crystal & space group & case & functional & remark & result \\
\hline
orthorhombic Cu$_2$GeSe$_3$ & - & (100) face, d$_{slab}$ = 10.1 Å & GGA-PBE & - & mean distance to the nearest neighbour 2.386 Å; distance between the film's outermost nuclei 8.668 Å; shortest distance between two atoms 2.353 Å \\
wurtzite GaSb & P6$_3$mc & (10$\bar{1}$0) face, d$_{slab}$ = 11.4 Å & r2SCAN meta-GGA & - & mean distance to the nearest neighbour 2.625 Å; distance between the film's outermost nuclei 9.308 Å; shortest distance between two atoms 2.572 Å \\
Fe$_2$CoO$_3$ & I4/mmm & (001) face, d$_{slab}$ = 6.3 Å & GGA-PBEsol & - & mean distance to the nearest neighbour 2.059 Å; distance between the film's outermost nuclei 4.332 Å; shortest distance between two atoms 1.995 Å \\
Al4In2Te3Se3 & - & sheet & r2SCAN meta-GGA & - & mean distance to the nearest neighbour 2.547 Å; height between the outermost atoms 5.345 Å; lattice constant a 4.001 Å; lattice constant b 20.84 Å; mean distance from In to its 4 nearest neighbours 2.723 Å; mean distance from Al to its 4 nearest neighbours 2.590 Å \\
Cu$_3$Sn & P6$_3$/mmc & (0001) face, d$_{slab}$ = 4.2 Å & GGA-PBEsol & - & mean distance to the nearest neighbour 2.581 Å; distance between the film's outermost nuclei 2.467 Å; shortest distance between two atoms 2.522 Å \\
In$_2$PBr & Pmn2$_1$ & (100) face, d$_{slab}$ = 8.3 Å & GGA-PBEsol & - & mean distance to the nearest neighbour 2.608 Å; distance between the film's outermost nuclei 7.302 Å; shortest distance between two atoms 2.436 Å \\
WPt$_3$ & I4/mmm & (100) face, d$_{slab}$ = 5.9 Å & GGA-PBE & - & mean distance to the nearest neighbour 2.705 Å; distance between the film's outermost nuclei 3.937 Å; shortest distance between two atoms 2.699 Å \\
NbRu$_3$Al$_2$ & P$\bar{3}$m1 & (10$\bar{1}$0) face, d$_{slab}$ = 11.3 Å & GGA-PBE & - & mean distance to the nearest neighbour 2.588 Å; distance between the film's outermost nuclei 9.791 Å; shortest distance between two atoms 2.552 Å \\
In3Al2GaP3As3 & Cm & (010) surface, 12.3 Å film & GGA-PBEsol & - & mean distance to the nearest neighbour 2.417 Å; distance between the film's outermost nuclei 10.83 Å; shortest distance between two atoms 2.324 Å \\
WHfO$_4$ & Pmmm & (010) face, d$_{slab}$ = 10.3 Å & GGA-PBEsol & - & mean distance to the nearest neighbour 1.966 Å; distance between the film's outermost nuclei 9.637 Å; shortest distance between two atoms 1.859 Å \\
CaZn$_2$As$_2$ & P$\bar{3}$m1 & (10$\bar{1}$1) face, d$_{slab}$ = 9.7 Å & GGA-PBE & - & mean distance to the nearest neighbour 2.582 Å; distance between the film's outermost nuclei 9.492 Å; shortest distance between two atoms 2.441 Å \\
CdI2-type MnI$_2$ & - & two-dimensional crystal, 1-layer & rev-vdW-DF2 & not the ground state & mean distance to the nearest neighbour 2.890 Å; height between the outermost atoms 3.320 Å; lattice constant a 4.098 Å \\
PtPdTe4 & P21/c & (001) surface, 13.3 Å film & GGA-PBEsol & - & mean distance to the nearest neighbour 2.685 Å; distance between the film's outermost nuclei 11.67 Å; shortest distance between two atoms 2.648 Å \\
2H-SnS$_2$ & - & two-dimensional crystal, 2 layers thick & PBE+D3(BJ) & - & mean distance to the nearest neighbour 2.580 Å; height between the outermost atoms 8.795 Å; mean spacing of the layers 5.832 Å \\
HfNiSi & F$\bar{4}$3m & (110) face, d$_{slab}$ = 8.1 Å & GGA-PBEsol & - & mean distance to the nearest neighbour 2.390 Å; distance between the film's outermost nuclei 6.183 Å; shortest distance between two atoms 2.327 Å \\
SnPbS$_2$ & - & (110)-oriented film, thickness ≈ 12 Å, indexed as {100} in the underlying cubic cell, Mg substituted for the outermost Pb & rev-vdW-DF2 & - & mean distance to the nearest neighbour 2.610 Å; height between the outermost atoms 9.005 Å; distance from a replaced site to the nearest atom of the rest of the film 2.409 Å \\